With DFT (r2SCAN), we obtain for wurtzite AlN with 8.33% In on the cation sublattice ((0001) film at +3% biaxial strain, one quasi-random Al44In4N48 cell, lowest unconstrained path found for polarization reversal in 48 formula units) (remark: not checked against measurements) a switching barrier of 75.5 meV per formula unit.

With HSE06 on r²SCAN+rVV10 geometries, we obtain for wurtzite GaN with Nd on 16.7% of the cation sites (stress-free, one quasi-random Ga40Nd8N48 cell, lowest unconstrained path found for polarization reversal in 48 formula units) (remark: not checked against measurements) a switching barrier of 72.1 meV per formula unit.

With HSE06 on r²SCAN+rVV10 geometries, we obtain for Mg-doped polar orthorhombic Hf0.5Zr0.5O2 (Pca2₁) with Mg on 3.12% of cation sites and charge-compensating vacancies on 1.56% of O sites ((111) film at +3% biaxial strain, one quasi-random Zr16Hf15MgO63 cell, uniform polarization reversal with the polar and spacer layers swapping roles) (remark: not checked against measurements; may be too low, as this method's own top may lie elsewhere; another path to the same state is lower) a switching barrier of 15.8 meV per formula unit.

Calculations on wurtzite AlN with 27.1% Sc on the cation sublattice ((0001) film at 0% biaxial strain, one quasi-random Al35Sc13N48 cell, lowest unconstrained path found for polarization reversal in 48 formula units) with DFT (r2SCAN) (remark: not checked against measurements) yield a switching barrier of 71.7 meV per formula unit.

Calculations on wurtzite Ga0.75Sc0.25N with 16.7% Gd on the cation sublattice (stress-free, one quasi-random Ga28Sc12Gd8N48 cell, lowest unconstrained path found for polarization reversal in 48 formula units) with DFT-PBEsol (remark: not checked against measurements) yield a switching barrier of 55.2 meV per formula unit.

With r²SCAN+rVV10, we obtain for Pb-doped polar orthorhombic Hf0.5Zr0.5O2 (Pca2₁) with Pb on 6.25% of cation sites and charge-compensating vacancies on 3.12% of O sites (stress-free, one quasi-random Hf15Zr15Pb2O62 cell, lowest unconstrained path found for polarization reversal in 32 formula units) (remark: not checked against measurements) a switching barrier of 29.2 meV per formula unit.

Calculations on Pca2₁ HfO2 with Zr on 50% of cation sites, the dopants filling neighbouring cation planes one after another along a (stress-free, Hf16Zr16O64 cell, uniform polarization reversal through the tetragonal structure) with DFT-PBEsol (remark: not checked against measurements) yield a switching barrier of 58.4 meV per formula unit, an energy of the reversed state relative to the start, with the dopants left in place of 0.0 meV per formula unit and a spontaneous polarization (half the charge switched along c) of 54.6 μC/cm².

Calculations on the polar Pca2₁ phase of HfO2 with 12.5 cat.% Ti (stress-free, one quasi-random Hf28Ti4O64 cell, lowest unconstrained path found for polarization reversal in 32 formula units) with DFT (LDA) (remark: not checked against measurements; the saddle is unconfirmed) yield a switching barrier of 47.7 meV per formula unit.

With DFT (LDA), we obtain for polar orthorhombic (Pca21) HfO2 with Ca on 3.12% of the cation sites and compensating vacancies on 1.56% of the O sites ((111) film at +3% biaxial strain, one quasi-random Hf31CaO63 cell, uniform polarization reversal through the tetragonal structure) (remark: not checked against measurements; the tetragonal structure is no minimum here, so the path may pass by others) a switching barrier of 30.2 meV per formula unit, an energy of the reversed state relative to the start, with the dopants left in place of 6.2 meV per formula unit and a spontaneous polarization (half the charge switched along c) of 43.0 μC/cm².

Calculations on gallium- and scandium-doped Pca2_1 Hf0.5Zr0.5O2 with the two dopants on 3.12% and 3.12% of the cation sites respectively and 1.56% of the O sites vacant for charge compensation (stress-free, one quasi-random Hf15Zr15GaScO63 cell, uniform polarization reversal with oxygen crossing the cation planes, through Pbcm) with r²SCAN+rVV10 (remark: not checked against measurements) yield a switching barrier of 135.4 meV per formula unit, an energy of the reversed state relative to the start, with the dopants left in place of -0.1 meV per formula unit and a spontaneous polarization (half the charge switched along c) of 68.2 μC/cm².

With DFT (r2SCAN), we obtain for wurtzite Al0.75Sc0.25N with Ga on 8.33% of the cation sites ((0001) film at +2% biaxial strain, one quasi-random Al32Sc12Ga4N48 cell, uniform polarization reversal through the layered hexagonal structure) (remark: not checked against measurements) a switching barrier of 190.5 meV per formula unit and an energy of the reversed state relative to the start, with the dopants left in place of 4.7 meV per formula unit.

Calculations on wurtzite AlN with 16.7% B on the cation sublattice (stress-free, one quasi-random Al40B8N48 cell, uniform polarization reversal through the layered hexagonal structure) with DFT (r2SCAN) (remark: not checked against measurements) yield a switching barrier of 300.5 meV per formula unit and an energy of the reversed state relative to the start, with the dopants left in place of 1.5 meV per formula unit.

Calculations on Ca-doped polar orthorhombic ZrO2 (Pca2₁) with Ca on 3.12% of cation sites and charge-compensating vacancies on 1.56% of O sites ((001) film at -2% biaxial strain, one quasi-random Zr31CaO63 cell, uniform polarization reversal through the tetragonal structure) with r²SCAN+rVV10 (remark: not checked against measurements) yield a switching barrier of 35.2 meV per formula unit, an energy of the reversed state relative to the start, with the dopants left in place of 18.4 meV per formula unit and a spontaneous polarization (half the charge switched along c) of 54.5 μC/cm².

With r²SCAN+rVV10, we obtain for polar orthorhombic (Pca21) Hf0.5Zr0.5O2 with Ce on 6.25% of the cation sites ((111) film at 0% biaxial strain, one quasi-random Hf15Zr15Ce2O64 cell, uniform polarization reversal through the tetragonal structure) (remark: not checked against measurements) a switching barrier of 52.1 meV per formula unit, an energy of the reversed state relative to the start, with the dopants left in place of 3.0 meV per formula unit, a spontaneous polarization (half the charge switched along c) of 51.5 μC/cm² and a spontaneous polarization (normal to the film) of 30.0 μC/cm².

Calculations on Sc-doped polar orthorhombic ZrO2 (Pca2₁) with Sc on 12.5% of cation sites and charge-compensating vacancies on 3.12% of O sites (stress-free, one quasi-random Zr28Sc4O62 cell, uniform polarization reversal through the tetragonal structure) with DFT-PBEsol (remark: not checked against measurements; the polar phase is strongly distorted) yield a switching barrier of 10.0 meV per formula unit, an energy of the reversed state relative to the start, with the dopants left in place of 5.8 meV per formula unit and a spontaneous polarization (half the charge switched along c) of 41.0 μC/cm².

With DFT (r2SCAN), we obtain for Mn-doped polar orthorhombic HfO2 (Pca2₁) with Mn on 6.25% of cation sites and charge-compensating vacancies on 3.12% of O sites (stress-free, one quasi-random Hf30Mn2O62 cell, lowest unconstrained path found for polarization reversal in 32 formula units) (remark: not checked against measurements) a switching barrier of 37.1 meV per formula unit.

Calculations on Ce-doped o-HfO2 (Pca2₁) at 12.5% of the cation sites, with the dopants layered in successive adjacent cation planes perpendicular to b (stress-free, Hf28Ce4O64 cell, uniform polarization reversal with the polar and spacer layers swapping roles) with DFT-PBEsol (remark: not checked against measurements; another path to the same state is lower) yield a switching barrier of 70.4 meV per formula unit.

Calculations on polar orthorhombic (Pca21) ZrO2 with Al on 6.25% of the cation sites and compensating vacancies on 1.56% of the O sites ((001) film at -3% biaxial strain, one quasi-random Zr30Al2O63 cell, lowest unconstrained path found for polarization reversal in 32 formula units) with DFT (r2SCAN) (remark: not checked against measurements) yield a switching barrier of 31.5 meV per formula unit.

With HSE06 on r²SCAN+rVV10 geometries, we obtain for polar orthorhombic (Pca21) HfO2 with Y on 12.5% of the cation sites and F on 6.25% of the anion sites (stress-free, one quasi-random Hf28Y4O60F4 cell, uniform polarization reversal through the tetragonal structure) (remark: not checked against measurements) a switching barrier of 79.9 meV per formula unit.

With HSE06 on r²SCAN+rVV10 geometries, we obtain for wurtzite Al0.75Sc0.25N with Ga on 25% of the cation sites (stress-free, one quasi-random Al24Sc12Ga12N48 cell, uniform polarization reversal through the layered hexagonal structure) (remark: not checked against measurements) a switching barrier of 187.5 meV per formula unit.

With DFT (LDA), we obtain for aluminum- and titanium-doped Pca2_1 Hf0.5Zr0.5O2 with the two dopants on 12.5% and 6.25% of the cation sites respectively and 3.12% of the O sites vacant for charge compensation (stress-free, one quasi-random Hf13Zr13Al4Ti2O62 cell, lowest unconstrained path found for polarization reversal in 32 formula units) (remark: not checked against measurements; a more distorted form of the stress-free polar phase is lower) a switching barrier of 6.4 meV per formula unit.

Calculations on yttrium- and silicon-doped Pca2_1 HfO2 with the two dopants on 6.25% and 3.12% of the cation sites respectively and 1.56% of the O sites vacant for charge compensation (stress-free, one quasi-random Hf29Y2SiO63 cell, uniform polarization reversal with oxygen crossing the cation planes, through Pbcm) with DFT-PBEsol (remark: not checked against measurements) yield a switching barrier of 147.5 meV per formula unit, an energy of the reversed state relative to the start, with the dopants left in place of 9.2 meV per formula unit and a spontaneous polarization (half the charge switched along c) of 70.4 μC/cm².

Calculations on yttrium- and scandium-doped Pca2_1 HfO2 with the two dopants on 6.25% and 6.25% of the cation sites respectively and 3.12% of the O sites vacant for charge compensation (stress-free, one quasi-random Hf28Y2Sc2O62 cell, lowest unconstrained path found for polarization reversal in 32 formula units) with DFT-PBEsol (remark: not checked against measurements) yield a switching barrier of 32.9 meV per formula unit.

Calculations on Hf0.5Zr0.5O2 (Pca2₁) ((001) film at -1% biaxial strain, one quasi-random Hf16Zr16O64 cell, uniform polarization reversal through the tetragonal structure) with DFT (r2SCAN) (remark: not checked against measurements) yield a switching barrier of 64.4 meV per formula unit and a spontaneous polarization (half the charge switched along c) of 55.5 μC/cm².

Calculations on wurtzite Al0.75Sc0.25N with 16.7% Ga on the cation sublattice ((0001) film at +3% biaxial strain, one quasi-random Al28Sc12Ga8N48 cell, lowest unconstrained path found for polarization reversal in 48 formula units) with DFT (LDA) (remark: not checked against measurements) yield a switching barrier of 55.6 meV per formula unit.

Calculations on the polar Pca2₁ phase of HfO2 with 6.25 cat.% Ce (stress-free, one quasi-random Hf30Ce2O64 cell, uniform polarization reversal through the tetragonal structure) with DFT (LDA) (remark: not checked against measurements) yield a switching barrier of 63.3 meV per formula unit, an energy of the reversed state relative to the start, with the dopants left in place of 3.1 meV per formula unit and a spontaneous polarization (half the charge switched along c) of 54.1 μC/cm².

With r²SCAN+rVV10, we obtain for Dy-doped polar orthorhombic HfO2 (Pca2₁) with Dy on 6.25% of cation sites and charge-compensating vacancies on 1.56% of O sites (stress-free, one quasi-random Hf30Dy2O63 cell, uniform polarization reversal with oxygen crossing the cation planes, through Pbcm) (remark: not checked against measurements) a switching barrier of 162.5 meV per formula unit, an energy of the reversed state relative to the start, with the dopants left in place of 3.3 meV per formula unit and a spontaneous polarization (half the charge switched along c) of 67.1 μC/cm².

Calculations on wurtzite AlN with 4.17% B on the cation sublattice ((0001) film at 0% biaxial strain, one quasi-random Al46B2N48 cell, uniform polarization reversal through the layered hexagonal structure) with DFT-PBEsol (remark: not checked against measurements) yield a switching barrier of 393.8 meV per formula unit and an energy of the reversed state relative to the start, with the dopants left in place of 0.0 meV per formula unit.

Calculations on In,Nb-codoped polar orthorhombic ZrO2 (Pca2₁) with 3.12% In and 3.12% Nb on the cation sites (stress-free, one quasi-random Zr30InNbO64 cell, uniform polarization reversal with oxygen crossing the cation planes, through Pbcm) with DFT (r2SCAN) (remark: not checked against measurements) yield a switching barrier of 140.9 meV per formula unit, an energy of the reversed state relative to the start, with the dopants left in place of -0.1 meV per formula unit and a spontaneous polarization (half the charge switched along c) of 68.3 μC/cm².

With HSE06 on r²SCAN+rVV10 geometries, we obtain for wurtzite Al0.83Sc0.17N with 12.5% La on the cation sublattice (stress-free, one quasi-random Al34Sc8La6N48 cell, lowest unconstrained path found for polarization reversal in 48 formula units) (remark: not checked against measurements) a switching barrier of 20.3 meV per formula unit.

With DFT (r2SCAN), we obtain for Sc-doped polar orthorhombic HfO2 (Pca2₁) with Sc on 12.5% of cation sites and charge-compensating vacancies on 3.12% of O sites (stress-free, one quasi-random Hf28Sc4O62 cell, uniform polarization reversal with oxygen crossing the cation planes, through Pbcm) (remark: not checked against measurements) a switching barrier of 170.8 meV per formula unit, an energy of the reversed state relative to the start, with the dopants left in place of 7.2 meV per formula unit and a spontaneous polarization (half the charge switched along c) of 70.4 μC/cm².

Calculations on wurtzite ZnO with 33.3% Mg on the cation sublattice ((0001) film at +2% biaxial strain, one quasi-random Zn32Mg16O48 cell, uniform polarization reversal through the layered hexagonal structure) with DFT (LDA) (remark: not checked against measurements) yield a switching barrier of 106.7 meV per formula unit and an energy of the reversed state relative to the start, with the dopants left in place of -0.1 meV per formula unit.